With mTASK, we obtain for a neutral palladium vacancy (site 5 of 7) in orthorhombic Pd14ZnAs (space group Amm2) (32-atom cell) a N(E) within ~0.4 eV of E_F of 0.955 states/eV per atom.
With r2SCAN, we obtain for a zirconium-on-titanium substitution in tetragonal Ta3TiC4 (space group I4/mmm) (1 in 4) a N(E) within ~0.4 eV of E_F of 0.298 states/eV per atom.